formula, symmetry, case, theory, remark, result
EtCpH adsorbed on Al/Ni-terminated NiAl(110), -, EtCpH: 1-ethylcyclopentadiene, rev-vdW-DF2, -, shortest adsorbate-to-substrate C–Ni bond distance 2.14 angstrom; largest C-C bond length inside the adsorbate 1.53 angstrom
reaction of adsorbed H2 with adsorbed Cl to give adsorbed HCl and adsorbed H on Ru(0001) pre-covered with 6.9 Cl atoms per nm², -, surface cell area 1.02 nm², r2SCAN+rVV10//rev-vdW-DF2, not checked against measurements; an adsorbed state may be short-lived, reaction energy with each species adsorbed separately 0.17 eV
isolated P⁰–Tl⁰ atom pair, -, "lowest potential curve found, separated-atom asymptote set to zero", scalar-relativistic PBE0, "not checked against measurements; lacks spin-orbit coupling, which matters here", pair potential V(r) at r = 1 Å 139.8 eV; pair potential V(r) at r = 1.1 Å 89.26 eV; pair potential V(r) at r = 1.2 Å 57.82 eV; pair potential V(r) at r = 1.3 Å 37.63 eV; pair potential V(r) at r = 1.4 Å 24.33 eV; pair potential V(r) at r = 1.5 Å 15.45 eV
amorphous SiO2 surface bearing 4.1 OH groups per nm², -, "tricarbonyl(trimethylenemethane)ruthenium adsorbed on a full inhibitor layer of acetic acid (bound by AcOH + OH* → C2H3O2* + H2O; 3.4 per nm²), 1.45 nm² supercell", optB88-vdW//r2SCAN+rVV10, not checked against measurements; one patch of a glass that a learned potential made; the slab has a lower form, "adsorption energy for molecular (undissociated) adsorption, negative if favourable -0.80 eV"
CHCCHCCH_ads on molybdenum (110), -, -, rev-vdW-DF2, -, total net Bader charge summed over the adsorbate atoms -2.11 e; adsorption-induced work function change at a coverage of one adsorbate per 1.12 nm² -0.42 eV; maximum harmonic vibrational wavenumber of the adsorbate 3028 cm-1
rearrangement of surface-bound C6 from its cyclic to its open-chain isomer on the Ir (111) facet, -, "chain-C6: a chain of bare carbon atoms, ring-C6: a ring of bare carbon atoms", r2SCAN+rVV10//rev-vdW-DF2, the same calculation in rev-vdW-DF2 missed its lab check, activation energy from the adsorbed reactant 1.47 eV
the gas-phase dissociation AlH2(OH)⁻ → AlH(OH) + H⁻, -, -, ωB97M-V//ωB97X-D3(BJ), not checked against measurements; the ion is at best metastable, energy change on dissociation at 0 K 2.82 eV
otherwise H-covered Si(001)-2×1, -, "band of the Ge-Si stretch of SiH3 bonded to Ge (one mode per cell) at the reacting site after the step SiH4(g) → SiH3* + H* (at the two atoms of one dimer (bare Ge and bare Ge)), 2.4 nm² cell", r2SCAN+rVV10, the product may have lower forms, d_avg of the bonds involved in the stretching mode 2.370 angstrom; Cartesian spring constant between the bonded atoms along the internuclear axis 8.7 eV/Å²
gaseous SiH2(SH), -, name: dihydrido(sulfanyl)silicon, CCSD(T)//ωB97X-D3(BJ), not checked against measurements, vertical IP 8.14 eV; IE_ad 7.29 eV; VEA 0.98 eV; EA_ad 1.73 eV; anion VDE 2.36 eV
the gas-phase reaction TaCl5(NMe3) → TaCl5 + NMe3, -, -, ωB97M(2)//PBE0-D3(BJ), not checked against measurements, bond dissociation enthalpy (BDE) at 298 K 109.6 kJ mol⁻¹
dissociative electron attachment to gas-phase H2O2 yielding HO2⁻ + H, -, parent molecule: hydrogen peroxide, ωB97M-V//ωB97X-D3(BJ), not checked against measurements, thermodynamic energy threshold E_thr at 0 K 2.67 eV
wurtzite GaN with 2.08% of the anions replaced by As, -, "fully relaxed Ga48N47As supercell, single-domain", DFT (PBEsol), the same calculation in r2SCAN+rVV10 missed its lab check, "piezoelectric strain constant d33 2.6 pm/V; piezoelectric strain constant d31 -1.4 pm/V; piezoelectric strain constant d15 -3.1 pm/V; effective piezoelectric coefficient d33,f of a clamped film along c 1.91 pm/V"
"H-covered Ge(001)-2×1, with one As atom as the first atom's partner in its dimer", -, "reaction H* + H* → H2(g) (recombinative desorption) at neighbouring atoms of two dimers in one row (Ge-H and Ge-H), no H on As, 2.56 nm² cell", r2SCAN+rVV10, -, "ZPVE correction to the activation barrier -0.07 eV; ZPE correction to the reaction energy, with separated products as the final state -0.14 eV"
a-InGaZnO4:H_i, -, "EF − E_CBM = 0, Δμ = 0 with respect to ½H2", HISS, "a learned potential made the glass; not checked against measurements; some of its traps are shallow in r2SCAN, and may ionise in a larger cell", "formation energy standard deviation among defect sites, charge -1 0.40 eV"
porous methylated silica glass (SiCOH) containing two CH3 groups per three Si (modeled by Si27C18O45H54), -, "reaction Si-CH3 + H2 → Si-H + CH4 of one molecule with one Si-CH3 bond, TS for breaking one 1.84 Å Si-C bond singled out for low TS energy, attacked Si center bearing 3 O and 1 C, outgoing C attached to 3 H and 1 Si with its other bonds 109°, 111° and 112° from the one that breaks", r2SCAN+rVV10, the glass is a bond-switching model; other bonds change too, magnitude of the imaginary frequency with all other glass atoms fixed 1253 cm-1; Si···C separation of the attacked centre and the leaving atom 2.17 angstrom; distance of the molecule's attacking hydrogen atom from the attacked silicon atom 1.67 angstrom; d(H_attacking–H_transferred) 1.13 angstrom; r(leaving C···transferred H) 1.36 angstrom
"slab model of the orthorhombic Pca21 ZrO2 (111) surface (free-standing, 5 cation layers)", -, "c as the polar axis, negative surface decorated with H⁺ and positive surface with OH⁻, 1 of each per 1×2 cell of area 92 Å²", r2SCAN on r2SCAN+rVV10 geometries, not checked against measurements, energy of the parent bulk crystal relative to the bulk monoclinic (P21/c) phase 50.0 meV per cation
a Ga dangling bond (backed by two As and one O) with added OH near the interface of Al2O3 on cation-terminated In0.5Ga0.5As(001), -, "0.4 Å into the In0.5Ga0.5As from interface 1, the upper cation-terminated (001) face of In0.5Ga0.5As against Al2O3", HISS, "one site in one model; the site was built around H, so may be tight; a lower structure may be missing; not checked against measurements", Eb (positive if bound) relative to an isolated OH radical at fixed charge 0 4.16 eV; binding energy (positive if bound) relative to a free OH radical (Fermi level at the VBM of In0.5Ga0.5As) 3.15 eV; binding energy (positive if bound) relative to a free OH radical (Fermi level at mid-gap of In0.5Ga0.5As) 3.57 eV; binding energy (positive if bound) relative to a free OH radical (Fermi level at the CBM of In0.5Ga0.5As) 3.99 eV
clean Si(001)-2×1 with a single Ga atom at the nearest non-bonded equivalent surface site, -, "reaction Si2H6(g) → Si2H5* + H* (dissociative adsorption) at the two atoms of one dimer (bare Si and bare Si), 2.36 nm² surface cell", transition-state theory on HSE06-D3(BJ)//r2SCAN+rVV10, r2SCAN+rVV10 missed its lab check on barriers, log10 of the reaction rate per free site in s⁻¹ from the gas at 1 Torr and 600 °C 4.1; log10 of the reaction rate per free site in s⁻¹ from the gas at 1 Torr and 800 °C 3.6; log10 of the reaction rate per free site in s⁻¹ from the gas at 1 Torr and 1000 °C 3.3; log10 of the rate constant in s⁻¹ from the adsorbed state at 400 °C 10.1; log10 of the rate constant in s⁻¹ from the adsorbed state at 600 °C 10.4; log10 of the rate constant in s⁻¹ from the adsorbed state at 800 °C 10.5
AlAu2Zr3, Fd-3m, cell and coordinates from the r²SCAN meta-GGA, DFT (r2SCAN), -, "ballistic-limit conductance per cross-sectional area, current crossing the (001) plane 0.252 ×10¹⁵ S/m²; ballistic-limit conductance per cross-sectional area, current crossing the (110) plane 0.247 ×10¹⁵ S/m²; ballistic-limit conductance per cross-sectional area, current crossing the (111) plane 0.249 ×10¹⁵ S/m²"
the reaction Al(CH3CH(CH3)O)(CH3)* → Al(CH3CH(CH3)O)* + CH3* on Al-terminated γ-TiAl(110), -, -, rev-vdW-DF2, this method puts whole depositions too far uphill, reaction energy with each species adsorbed separately 0.91 eV
reaction of the F⁻ anion with Sc(OH)2(H2O)–NHSc(OH)2(H2O) (model compound for ScN) that cleaves the Sc–N linkage in water, -, "microsolvated by 3 extra waters, 1 mol/L etchant, metal binds the entering ligand first", ωB97M-V/C-PCM//B3LYP-D4, "this method missed its lab check; the change with temperature is unreliable; the metal has fewer neighbors than in many solids, so may react far more easily than its film; the metal may hold too few waters; ωB97M-V's barriers on metals are below measured ones; forms with a further bridge, which can be much lower, were left out", log10 of the Eyring rate constant per bond (s⁻¹) at 80 °C and 1 M etchant 4.8
substitutional Nb on the W site next to S vacancy in freestanding 2H-WS2 monolayer, -, -, hybrid DFT (HSE06), such values missed their lab check, (0/1+) CTL above the VBM -0.26 eV; (0/1+) CTL below the CBM 2.62 eV; ε(+1/0) − E_vac -6.37 eV; (1−/0) CTL above the VBM 0.65 eV; (1−/0) CTL below the CBM 1.71 eV; ε(0/-1) − E_vac -5.46 eV
amorphous Ta2O5 surface bearing 4.7 OH groups per nm², -, "reaction [C6H5N]H* + Ru(EtCp)2 → [C6H5N]Ru(EtCp)* + EtCpH (Ru(EtCp)2 = bis(ethylcyclopentadienyl)ruthenium) at a full inhibitor layer of aniline (bound by aniline + OH* → C6H6N* + H2O; 3.9 per nm²), 1.27 nm² supercell", optB88-vdW//r2SCAN+rVV10, not checked against measurements; a higher saddle may lie on the way; a spectator ligand has slipped on or left its metal; an unconfirmed saddle; one patch of a glass that a learned potential made; the slab has a lower form, TS energy relative to separated reactants 2.78 eV; Ea from the adsorbed state 3.76 eV
centrosymmetric orthorhombic (Pbcn) Hf0.5Zr0.5O2 with Te dopants on 6.25% of the metal sites, -, "0 GPa, Hf15Zr15Te2O64 quasirandom supercell, single configuration", r2SCAN+rVV10, not checked against measurements, calculated band-gap energy (counting any defect levels) 3.51 eV